Computed values

With G0W0@ωB97X-D3(BJ)//ωB97X-D3(BJ), we obtain for gaseous InH2(NiPr2) (name: (diisopropylamido)dihydridoindium) (remark: not checked against measurements) a binding energy of occupied level 20, counted from the highest, with levels of like energy grouped of 24.8 eV and a binding energy of occupied level 21, counted from the highest, with levels of like energy grouped of 27.3 eV. Calculations on gaseous Si(OMe)3(OtBu) (name: (tert-butoxy)trimethoxysilane) with G0W0@ωB97X-D3(BJ)//ωB97X-D3(BJ) (remark: not checked against measurements) yield a binding energy of occupied level 20, counted from the highest, with levels of like energy grouped of 22.3 eV, a binding energy of occupied level 21, counted from the highest, with levels of like energy grouped of 22.5 eV, a binding energy of occupied level 22, counted from the highest, with levels of like energy grouped of 25.1 eV, a binding energy of occupied level 23, counted from the highest, with levels of like energy grouped of 30.9 eV and a binding energy of occupied level 24, counted from the highest, with levels of like energy grouped of 31.9 eV. With G0W0@ωB97X-D3(BJ)//ωB97X-D3(BJ), we obtain for gaseous Ga(NEtMe)3 (name: tris(ethylmethylamido)gallium) (remark: not checked against measurements) a binding energy of occupied level 20, counted from the highest, with levels of like energy grouped of 23.7 eV, a binding energy of occupied level 21, counted from the highest, with levels of like energy grouped of 25.2 eV, a binding energy of occupied level 22, counted from the highest, with levels of like energy grouped of 25.3 eV and a binding energy of occupied level 23, counted from the highest, with levels of like energy grouped of 27.3 eV.